Computed values

| Crystal | System | Theory | Remark | Result |
|---|---|---|---|---|
| amorphous InGaZnO_x (In/Ga/Zn molar ratio 1/4/1) | O atom (bonded to 2 In and 1 Ga; 2.52 Å from the defect) at an O vacancy (charge +2; the missing O was bonded to 1 In and 2 Ga; nearest metals In at 1.8 Å, Ga at 2.2 Å, Ga at 2.5 Å, In at 3.2 Å and Ga at 3.5 Å) | r²SCAN | such values missed their lab check; a learned potential made the glass; includes a lasting rearrangement of the glass | quadrupole coupling C_Q of ¹⁷O 6.86 MHz; field-gradient asymmetry η 0.45 |
| InGaZnO₄ quenched into the amorphous state at 3 K ps⁻¹ | O atom (neighbours Ga at 2.11 Å (which has 5 O), In at 2.16 Å (5 O), In at 2.18 Å (5 O), In at 2.20 Å (6 O); 3.09 Å from the defect) at an O vacancy (charge +2; the missing O was bonded to 1 Ga and 2 Zn; nearest metals Zn at 2.1 Å, Ga at 2.1 Å, Zn at 2.9 Å, In at 2.9 Å and Ga at 3.1 Å) | HSE06 on r2SCAN geometries | such values missed their lab check; a learned potential made the glass; includes a lasting rearrangement of the glass | quadrupole coupling C_Q of ¹⁷O -1.52 MHz; field-gradient asymmetry η 0.76 |
| amorphous Ga-Zn oxide (Ga:Zn = 1:1) | O atom (neighbours Ga at 1.88 Å (which has 4 O), Zn at 1.91 Å (4 O), Zn at 1.94 Å (4 O), Zn at 2.35 Å (4 O); 2.41 Å from the defect) at interstitial H (charge -1; as H on metal; nearest metals Zn at 1.7 Å, Ga at 1.8 Å, Zn at 2.6 Å, Ga at 2.7 Å and Zn at 2.7 Å) | LAK on r2SCAN geometries | such values missed their lab check; a learned potential made the glass; usually not the lowest form at this charge | quadrupole coupling C_Q of ¹⁷O 3.29 MHz; field-gradient asymmetry η 0.46 |
| a-InZnO (In:Zn = 5:1) | O atom (bonded to 3 In at 2.01 to 2.16 Å), defect-free, quenched sample 5 | HSE06 on r2SCAN geometries | such values missed their lab check; a learned potential made the glass | quadrupole coupling C_Q of ¹⁷O -3.17 MHz |
| amorphous In-Ga oxide (In:Ga = 2:1) | O atom (bonded to 2 In and 1 Ga; to 3 In and 1 Ga without the defect; 2.70 Å from the defect) at an O vacancy (charge +2; the missing O was bonded to 1 In and 2 Ga; nearest metals Ga at 2.1 Å, Ga at 2.2 Å, In at 2.3 Å, Ga at 3.2 Å and In at 3.5 Å) | HSE06 on r2SCAN geometries | such values missed their lab check; a learned potential made the glass | quadrupole coupling C_Q of ¹⁷O 5.00 MHz |
| amorphous InGaZnO_x (In/Ga/Zn molar ratio 2/3/1) | O atom (bonded to 1 In, 2 Ga and 1 Zn; 2.89 Å from the defect) at interstitial H (charge -1; as a hydroxyl; nearest metals Ga at 2.5 Å, In at 2.7 Å, Ga at 2.9 Å, In at 2.9 Å and Ga at 3.1 Å) | r²SCAN | such values missed their lab check; a learned potential made the glass; metals trap two of the electrons, and in HSE06 such forms are almost never as stable as charge +1 | quadrupole coupling C_Q of ¹⁷O 4.08 MHz; field-gradient asymmetry η 0.66 |
| a-InGaO (In:Ga = 1:1) | O atom (bonded to 1 In and 2 Ga; 3.46 Å from the defect) at an O vacancy with one H 3.2 Å away (charge -1; as H on metal; the missing O was bonded to 3 In and 1 Ga; the metals nearest to the vacant site are Ga at 1.7 Å, In at 1.8 Å, In at 2.5 Å, Ga at 3.6 Å and Ga at 3.7 Å) | HSE06 on r2SCAN geometries | such values missed their lab check; a learned potential made the glass; metals trap two of the electrons, and in HSE06 such forms are almost never as stable as charge +1 | quadrupole coupling C_Q of ¹⁷O 4.91 MHz |
| a-InZnO (In:Zn = 2:1) | O atom (bonded to 2 In and 1 Zn at 1.98 to 2.16 Å), defect-free, quenched sample 4 | HSE06 on r2SCAN geometries | such values missed their lab check; a learned potential made the glass | quadrupole coupling C_Q of ¹⁷O 5.71 MHz |